DFT-r2SCAN predicts that a neutral titanium vacancy in ordered Zr₀.₂Ti₀.₈N (space group No. 87) (30-site supercell) has an electronic DOS in a window of about ±0.4 eV centered on the Fermi energy of 0.325 states/eV per atom. DFT-PBEsol predicts that Bi substituting for Hg in MnHg2S3 (space group I-4m2) (1 in 8) has a unit-cell parameter a of 4.043 Å, a c of 17.50 Å, an average bond length at the dopant site (4 nearest neighbors) of 2.706 Å and a relative change in volume per atom of 2.429 %. PBE+D3(BJ) gives YBiI6 (space group R3) a calculated minimum direct band gap of 2.875 eV. DFT-PBEsol gives a neutral germanium vacancy in Cu2Sb-type AlMnGe (24-site supercell) an electronic DOS in a window of about ±0.4 eV centered on the Fermi energy of 0.482 states/eV per atom, a spin polarization near the Fermi level of -24.82 %, a total spin moment per cell of 15.72 μ_B and a maximum site-projected spin moment of 1.952 μ_B. DFT-r2SCAN gives the (0 0 1) surface of Pb₃SSe₂ (space group No. 71) (6.5 Å thick) (remark: doubtful: it includes the strain energy of another functional's geometry) a surface energy γ of 0.59 J/m2. WC gives the (112̄0) surface of Ir-Cu compound IrCu (space group No. 187) (8.0 Å thick) (remark: doubtful: it includes the strain energy of another functional's geometry) a surface energy γ of 2.61 J/m2. DFT (LDA) predicts that a substitutional tin impurity at the gallium site in GaSb (gallium antimonide) (space group No. 119) (Sn doping level: 25%) has an electronic DOS in a window of about ±0.4 eV centered on the Fermi energy of 0.452 states/eV per atom. PET-MAD-S 1.6 (machine-learned potential) predicts that PtPdSi₂ (platinum palladium silicide) (space group No. 26) has a ΔHf of -0.61 eV atom⁻¹. Experiment gives KCl (Fm-3m) a band gap of 8.5 eV (rock-salt, approximate). DFT-HSE06 predicts that rock-salt KCl (space group No. 225) has a calculated minimum direct band gap of 6.657 eV. DFT-PBEsol gives Nb₂HfCN₂ (space group No. 164) a unit-cell parameter a of 3.143 Å and a c of 7.706 Å. MACE-MPA-0 (machine-learned potential) gives Pd4Te5S3 (space group R3) (remark: doubtful: the cell and its end members may not have kept one structure) a ΔH_mix relative to PdTe₂ (Pa3̄) and PdS₂ (Pa3̄) of 39.40 meV per atom. PBE+D3(BJ) gives a two-dimensional crystal of ordered GaTe₀.₅Se₀.₅ (space group No. 156) (4 ML) a VBM depth below vacuum of 4.72 eV. vdW-DF predicts that the (112̄0) surface of Al-Cu compound AlCu (space group No. 166) (4.2 Å thick) has an electronic DOS in a window of about ±0.2 eV centered on the Fermi energy of 0.599 states/eV per atom. In experiments on ZnS0.5Te0.5 (alloy), the band gap is 2.36 eV. DFT (LDA) gives Zn2TeS (space group P-4m2) a calculated band-gap energy of 0.80 eV. DFT-PBE gives a neutral oxygen vacancy (site 1 of 4) in ordered Ba₀.₅Sr₀.₅TiO₃ (space group No. 99) (30-atom supercell, elemental reference states) a formation energy E_f of 5.31 eV. Experiment gives bulk GeO2 (hexagonal, quartz type, P3121) a band gap of 6.6 eV. PBE0@PBE predicts that the (0001) surface of α-quartz GeO2 (space group P3221) (7.6 Å film) has a calculated band-gap energy of 5.41 eV.